Q: What does hybrid DFT (HSE06) give for B2 TiRu (-4.5% uniaxial deformation along [111])?
A: The calculated band gap is 0.0 eV.
In the lab, unstrained TiRu (B2, Pm-3m) shows a band gap of 0 eV (a metal, no gap).

Task: estimate the HSE12 result for CsCl-type CoHf.
Answer: calculated band gap 0.0 eV

Task: estimate the hybrid DFT (HSE06) result for SrZnBiH in P3m1, #156.
Answer: calculated band gap 1.1 eV

Q: What does PBEsol+DMFT give for MgMnP in P4/nmm, #129?
A: The calculated band gap is 0.0 eV.

Q: What does hybrid DFT (HSE06) give for ordered W0.5Mo0.5N in Amm2, #38?
A: The calculated band gap is 0.0 eV.

Q: What does HSE12s give for Zr4Al5B3 in P-6m2, #187?
A: The calculated band gap is 0.0 eV.

Task: estimate the hybrid DFT (HSE06) result for Sn2HfGeN4 in Cm, #8 (+3% uniaxial deformation along [010], cell otherwise fixed).
Answer: calculated band gap 1.9 eV

Q: What does optB88-vdW give for Mg3BN3 in P4/mmm (-0.8% biaxial strain in the (001) plane)?
A: The calculated band gap is 0.3 eV.